Calculated properties

NbVO2F6 (Amm2) by r2SCAN+rVV10 -> formation energy -3.09 eV/atom
Na<sub>2</sub>NiGa<sub>6</sub>Al<sub>20</sub>O<sub>41</sub> (No. 12) by HSE -> formation energy -2.78 eV/atom
Hg<sub>2</sub>BeBr<sub>2</sub>Cl<sub>2</sub> (No. 5) by r2SCAN+rVV10 -> formation energy -0.94 eV/atom
ZnSnS<sub>2</sub> (No. 62) by HSE06+D3 -> formation energy -0.69 eV/atom
V<sub>15</sub>OsB<sub>16</sub> (No. 25) by r²SCAN -> formation energy -0.87 eV/atom
ordered Ba<sub>0.125</sub>Ca<sub>0.875</sub>CuN (No. 119) by r²SCAN -> formation energy -0.60 eV/atom
Ti<sub>3</sub>Mo<sub>2</sub>Au<sub>3</sub>C<sub>4</sub> (No. 164) by r²SCAN -> formation energy -0.51 eV/atom
RbScW<sub>2</sub>O<sub>8</sub> (No. 13) by r2SCAN+rVV10 -> formation energy -2.72 eV/atom
Y<sub>5</sub>Cu<sub>2</sub>O<sub>4</sub>(OH)<sub>2</sub>Se<sub>2</sub>S<sub>2</sub> (No. 166) by r2SCAN+D4 -> formation energy -2.44 eV/atom
Li6MgO4 (Fd-3m) by r²SCAN -> formation energy -2.07 eV/atom
PrNiIn2 (Cmcm) by r²SCAN -> formation energy -0.52 eV/atom
ErCo3Si2 (P63/mmc) by r²SCAN -> formation energy -0.62 eV/atom
SrHfN<sub>2</sub> (No. 129) by r²SCAN -> formation energy -1.62 eV/atom
InTi<sub>3</sub>N<sub>2</sub> (No. 194) by r²SCAN -> formation energy -1.45 eV/atom
K<sub>5</sub>CuO<sub>2</sub>Se (No. 123) by HSEsol -> formation energy -1.15 eV/atom
CuHgAlSe<sub>3</sub> (No. 20) by r2SCAN+rVV10 -> formation energy -0.56 eV/atom